formula & system & method & remark & result \\
\hline
iridium–bismuth neutral-atom pair in isolation & lowest electronic state found, relative to the separate atoms & scalar-relativistic r2SCAN & not checked against measurements; lacks spin-orbit coupling, which matters here & interatomic potential energy U(r) at r = 1.2 Å 160.3 eV; interatomic potential energy U(r) at r = 1.3 Å 104.1 eV; interatomic potential energy U(r) at r = 1.4 Å 67.35 eV; interatomic potential energy U(r) at r = 1.5 Å 42.53 eV; interatomic potential energy U(r) at r = 1.6 Å 25.78 eV; interatomic potential energy U(r) at r = 1.8 Å 7.691 eV \\
iron–bromine neutral-atom pair in isolation & lowest electronic state found, relative to the separate atoms & scalar-relativistic MP2 & not checked against measurements & interatomic potential energy U(r) at r = 0.4 Å 2845.0 eV; interatomic potential energy U(r) at r = 0.45 Å 2003.1 eV; interatomic potential energy U(r) at r = 0.5 Å 1460.4 eV; interatomic potential energy U(r) at r = 0.6 Å 825.9 eV; interatomic potential energy U(r) at r = 0.7 Å 485.0 eV; interatomic potential energy U(r) at r = 0.8 Å 289.3 eV \\
scandium–tin neutral-atom pair in isolation & lowest electronic state found, relative to the separate atoms & scalar-relativistic PBE0 & not checked against measurements & interatomic potential energy U(r) at r = 2 Å 1.816 eV; interatomic potential energy U(r) at r = 2.2 Å -0.030 eV; interatomic potential energy U(r) at r = 2.4 Å -1.129 eV \\
an isolated pair of neutral Se and Pb atoms & lowest electronic state found, relative to the separate atoms & scalar-relativistic Hartree-Fock & not checked against measurements & interatomic potential energy U(r) at r = 0.8 Å 634.7 eV; interatomic potential energy U(r) at r = 0.9 Å 391.5 eV; interatomic potential energy U(r) at r = 1 Å 244.5 eV \\
magnesium–hafnium neutral-atom pair in isolation & lowest electronic state found, relative to the separate atoms & scalar-relativistic PBE0 & not checked against measurements & interatomic potential energy U(r) at r = 0.25 Å 8230.3 eV; interatomic potential energy U(r) at r = 0.3 Å 5234.8 eV; interatomic potential energy U(r) at r = 0.35 Å 3472.2 eV; interatomic potential energy U(r) at r = 0.4 Å 2403.3 eV; interatomic potential energy U(r) at r = 0.45 Å 1716.3 eV; interatomic potential energy U(r) at r = 0.5 Å 1247.7 eV \\
carbon–xenon neutral-atom pair in isolation & lowest electronic state found, relative to the separate atoms & scalar-relativistic MP2 & not checked against measurements & interatomic potential energy U(r) at r = 1 Å 71.67 eV; interatomic potential energy U(r) at r = 1.1 Å 46.64 eV; interatomic potential energy U(r) at r = 1.2 Å 30.01 eV; interatomic potential energy U(r) at r = 1.3 Å 19.16 eV; interatomic potential energy U(r) at r = 1.4 Å 12.19 eV; interatomic potential energy U(r) at r = 1.5 Å 7.727 eV \\
isolated H⁰–H⁰ atom pair & lowest electronic state found, relative to the separate atoms & scalar-relativistic MP2 & not checked against measurements & interatomic potential energy U(r) at r = 0.25 Å 15.62 eV; interatomic potential energy U(r) at r = 0.3 Å 8.370 eV; interatomic potential energy U(r) at r = 0.35 Å 3.758 eV; interatomic potential energy U(r) at r = 0.4 Å 0.736 eV; interatomic potential energy U(r) at r = 0.45 Å -1.270 eV; interatomic potential energy U(r) at r = 0.5 Å -2.600 eV \\
cadmium–tin neutral-atom pair in isolation & lowest electronic state found, relative to the separate atoms & scalar-relativistic PBE0 & not checked against measurements & interatomic potential energy U(r) at r = 1.4 Å 49.01 eV; interatomic potential energy U(r) at r = 1.5 Å 31.96 eV; interatomic potential energy U(r) at r = 1.6 Å 20.89 eV; interatomic potential energy U(r) at r = 1.8 Å 8.798 eV; interatomic potential energy U(r) at r = 2 Å 3.386 eV; interatomic potential energy U(r) at r = 2.2 Å 0.929 eV \\
copper–barium neutral-atom pair in isolation & lowest electronic state found, relative to the separate atoms & scalar-relativistic r2SCAN & not checked against measurements & interatomic potential energy U(r) at r = 0.7 Å 736.8 eV; interatomic potential energy U(r) at r = 0.8 Å 438.2 eV; interatomic potential energy U(r) at r = 0.9 Å 261.1 eV; interatomic potential energy U(r) at r = 1 Å 158.5 eV; interatomic potential energy U(r) at r = 1.1 Å 98.65 eV; interatomic potential energy U(r) at r = 1.2 Å 62.67 eV \\
chlorine–calcium neutral-atom pair in isolation & lowest electronic state found, relative to the separate atoms & scalar-relativistic r2SCAN & not checked against measurements & interatomic potential energy U(r) at r = 0.15 Å 11743.2 eV; interatomic potential energy U(r) at r = 0.2 Å 6744.0 eV; interatomic potential energy U(r) at r = 0.25 Å 4315.0 eV; interatomic potential energy U(r) at r = 0.3 Å 2938.2 eV; interatomic potential energy U(r) at r = 0.35 Å 2017.3 eV; interatomic potential energy U(r) at r = 0.4 Å 1430.3 eV \\
hydrogen–germanium neutral-atom pair in isolation & lowest electronic state found, relative to the separate atoms & scalar-relativistic Hartree-Fock & not checked against measurements & interatomic potential energy U(r) at r = 0.05 Å 6268.9 eV; interatomic potential energy U(r) at r = 0.07 Å 3936.6 eV; interatomic potential energy U(r) at r = 0.1 Å 2314.6 eV; interatomic potential energy U(r) at r = 0.125 Å 1621.3 eV; interatomic potential energy U(r) at r = 0.15 Å 1187.2 eV; interatomic potential energy U(r) at r = 0.2 Å 685.3 eV \\
argon–osmium neutral-atom pair in isolation & lowest electronic state found, relative to the separate atoms & scalar-relativistic LDA & not checked against measurements & interatomic potential energy U(r) at r = 0.3 Å 7890.1 eV; interatomic potential energy U(r) at r = 0.35 Å 5278.9 eV; interatomic potential energy U(r) at r = 0.4 Å 3642.6 eV; interatomic potential energy U(r) at r = 0.45 Å 2561.8 eV; interatomic potential energy U(r) at r = 0.5 Å 1841.9 eV; interatomic potential energy U(r) at r = 0.6 Å 1018.9 eV \\
indium–platinum neutral-atom pair in isolation & lowest electronic state found, relative to the separate atoms & scalar-relativistic LDA & not checked against measurements & interatomic potential energy U(r) at r = 0.4 Å 8355.6 eV; interatomic potential energy U(r) at r = 0.45 Å 5806.5 eV; interatomic potential energy U(r) at r = 0.5 Å 4166.9 eV; interatomic potential energy U(r) at r = 0.6 Å 2300.2 eV; interatomic potential energy U(r) at r = 0.7 Å 1319.4 eV; interatomic potential energy U(r) at r = 0.8 Å 775.7 eV \\
tellurium–xenon neutral-atom pair in isolation & lowest electronic state found, relative to the separate atoms & scalar-relativistic MP2 & not checked against measurements & interatomic potential energy U(r) at r = 3.75 Å -0.004 eV \\
xenon–hafnium neutral-atom pair in isolation & lowest electronic state found, relative to the separate atoms & scalar-relativistic LDA & not checked against measurements; lacks spin-orbit coupling, which matters here & interatomic potential energy U(r) at r = 2 Å 6.678 eV; interatomic potential energy U(r) at r = 2.2 Å 2.901 eV; interatomic potential energy U(r) at r = 2.4 Å 1.121 eV; interatomic potential energy U(r) at r = 2.6 Å 0.332 eV; interatomic potential energy U(r) at r = 2.8 Å 0.007 eV; interatomic potential energy U(r) at r = 3 Å -0.112 eV \\
hydrogen–tin neutral-atom pair in isolation & lowest electronic state found, relative to the separate atoms & scalar-relativistic PBE0 & not checked against measurements & interatomic potential energy U(r) at r = 1.2 Å 1.812 eV; interatomic potential energy U(r) at r = 1.3 Å -0.070 eV; interatomic potential energy U(r) at r = 1.4 Å -1.262 eV \\